At the MACE-MPA-0 (machine-learned potential) level, CaAgGaSb2 (P3m1, No. 156) ((0001) biaxial strain, ε = -1%) shows a strain energy of 1.374 meV/atom and an avg. in-plane stress (+ = tension) of -0.800 GPa.
According to Stillinger-Weber (force field), an ultrathin sheet of WTe2 (-0.8% in-plane uniaxial strain perpendicular to the shortest lattice vector) has a strain energy of 0.621 meV/atom and a uniaxial stress as force per unit width (positive for tension) of -0.675 N/m.
According to MACE-MPA-0 (machine-learned potential), MgNb2O6 (P-421m, No. 113) ([110] axis strained uniaxially by +1.5%) has a strain energy of 2.378 meV/atom and a σ (uniaxial, tension positive) of 4.152 GPa.
At the PBE level, ordered Mg0.625Zn0.375O (R3m, No. 160) ((0001) biaxial strain, ε = -0.5%) shows a strain energy of 0.655 meV/atom and an avg. in-plane stress (+ = tension) of -1.816 GPa.
According to PET-MAD-S 1.6+D3(BJ) (machine-learned potential), Na3PS4 (I-43m) (+4.5% uniaxial strain along [111]) has a strain energy of 0.858 meV/atom and a σ (uniaxial, tension positive) of 0.332 GPa.
According to PET-OMat-S (machine-learned potential), FeCoPtNi5 (P4/mmm) (-1.2% uniaxial strain along [110]) has a strain energy of 1.387 meV/atom and a σ (uniaxial, tension positive) of -3.264 GPa.
At the MACE-MPA-0+D3(BJ) (machine-learned potential) level, ordered GaSe0.625S0.375 (P3m1, No. 156) ((0001) plane strained biaxially by -4.5%, remaining dimensions unchanged) shows a strain energy of 47.10 meV/atom and an avg. in-plane stress (+ = tension) of -7.792 GPa.
At the PBEsol level, ordered In0.5Ga0.5N (R3m, No. 160) ((0001) biaxial strain, ε = +2.25%) shows a strain energy of 12.29 meV/atom and an avg. in-plane stress (+ = tension) of 6.495 GPa.